First-principles data

| formula | system | functional | remark | result |
|---|---|---|---|---|
| initially bare bixbyite In2O3(111), after adsorbing 5.1 HF per nm² | 1.78 nm² cell | r2SCAN+rVV10 | a rebuilt layer, which a real surface needn't reach; from a provisional projection | mean O–In back-bond ICOHP on the unmodified surface (bonds that stay intact, surface O later lifted and bonded to 1 added H) -4.77 eV; ICOHP on the modified surface averaged over the intact backbonds to In neighbors of a raised surface O bearing 1 added H -3.59 eV |
| H adsorbed on clean InP(110), coverage 12.2 nm⁻² | 1.47 nm^2 surface supercell | r2SCAN+rVV10 | a rebuilt layer, which a real surface needn't reach; from a provisional projection | avg. ICOHP (P–In back bonds, intact), before modification, surface P binding 1 added H -4.73 eV; bond-averaged ICOHP for intact back bonds from surface P with 1 added H to neighboring In, after modification -4.34 eV |